Computed values

formula & space group & functional & result \\
\hline
ZnTeF$_{6}$ & R$\bar{3}$, no. 148 & r2SCAN meta-GGA & Pugh ratio (K/G) 0.95; longitudinal wave speed c$_{L}$ 3.23 km s⁻¹; shear sound velocity 2.14 km s⁻¹; Debye sound velocity v$_{D}$ 2.34 km s⁻¹; Debye temperature θ$_{D}$ 286 K; minimum lattice contribution to the thermal conductivity 0.71 W m-1 K-1 \\
Ni$_{2}$MgK$_{3}$F$_{9}$ & P$\bar{3}$m1, no. 164 & HSE06 hybrid DFT & calculated E$_{g}$ (direct) 6.47 eV \\
Fe2Pt & Immm & r2SCAN meta-GGA & magnetisation μ$_{0M}$ 1.88 T; spin polarisation at the Fermi level -55 % \\
Na3PaNp3S8 & R-3m & r2SCAN meta-GGA & magnitude of the Pa spin magnetic moment with spin-orbit coupling 0.84 μB; magnitude of the Np spin magnetic moment with spin-orbit coupling 3.51 μB; total m$_{s}$ (with SOC) 12.55 μB per formula unit \\
Pd$_{3}$Nb$_{12}$Ta & Pmmm, no. 47 & r2SCAN meta-GGA & free-carrier plasma energy without interband screening 2.42 eV; minimum Drude plasma frequency over polarization directions 2.02 eV; energy of the lowest plasmon mode 10.24 eV; localised surface plasmon Q factor (−ε$_{1}$/ε$_{2}$) for 633 nm light 0.29; total solar absorptance of an opaque surface 31 %; visible light transmittance of a 10 nm film 13 % \\
AgRb$_{2}$F$_{5}$ & P4/mmm, no. 123 & HSE06 hybrid DFT & calculated E$_{g}$ (direct) 2.18 eV \\
Al$_{4}$IrY & Cmcm, no. 63 & r2SCAN meta-GGA & occupation n_4d per Y atom 2.2; band center ε_4d − E$_{F}$ of occupied Y states -2.43 eV; occupation n_5d per Ir atom 8.3; band center ε_5d − E$_{F}$ of occupied Ir states -3.37 eV; occupation n_3p per Al atom 2.1; band center ε_3p − E$_{F}$ of occupied Al states -3.45 eV \\
SrSiB$_{2}$O$_{6}$ & R$\bar{3}$, no. 148 & r2SCAN meta-GGA & Bader volume averaged over Sr sites 16.4 Å^3; Bader volume averaged over Si sites 2.5 Å^3; Bader volume averaged over B sites 1.5 Å^3; Bader volume averaged over O sites 13.3 Å^3 \\
C16H12F3N3O3S & P-1 & r2SCAN+rVV10 & Bader volume averaged over C sites 9.8 Å^3; Bader volume averaged over H sites 5.7 Å^3; Bader volume averaged over O sites 18.2 Å^3; Bader volume averaged over N sites 14.2 Å^3; Bader volume averaged over S sites 4.8 Å^3; Bader volume averaged over F sites 15.0 Å^3 \\
CsNpVI6 & P312 & HSE06 hybrid DFT & calculated bandgap 3.5 eV \\
TaCaNaO$_{4}$ & Cmcm, no. 63 & r2SCAN meta-GGA & average QTAIM charge of Na 0.88 e; average QTAIM charge of Ca 1.64 e; average QTAIM charge of Ta 2.77 e; average QTAIM charge of O -1.32 e \\
rosiaite-type strontium metaantimonate & - & r2SCAN meta-GGA & magnitude of C$_{Q}$(Sb) 52.5 MHz; Sb NQR frequency ν$_{NQR}$ (highest line) 15.7 MHz; EFG tensor eigenvalue V$_{zz}$ for O -8.64 ×10²¹ V/m²; EFG asymmetry parameter η at the O site 0.93; magnitude of C$_{Q}$(O) 5.35 MHz; O NQR frequency ν$_{NQR}$ (highest line) 1.43 MHz \\
MnRbSbI$_{6}$ & P312, no. 149 & HSE06 hybrid DFT & size of the largest magnetic moment inside any manganese atomic sphere 4.63 μB \\
ZnCuPdY & R3m, no. 160 & r2SCAN meta-GGA & C11 160 GPa; C12 76.3 GPa; C13 59.5 GPa; C33 107 GPa; C44 28.8 GPa; C14 10.8 GPa \\
C$_{16}$H$_{16}$ClMnN$_{2}$O$_{3}$ & P2$_{1}$, no. 4 & r2SCAN+rVV10 shifted to the HSE06 gap & real part of the refractive index at 589 nm with the electric field 20° off the a axis 1.66; b-axis refractive index at 589 nm 1.91; n at 589 nm along the indicatrix axis 34° from the crystallographic c axis 2.10 \\
La3FeSiS7 & P63 & r2SCAN meta-GGA & E$_{hull}$ 44 meV atom⁻¹; E$_{coh}$ 5.31 eV atom⁻¹; crystallographic density D$_{x}$ 4.49 g cm⁻³ \\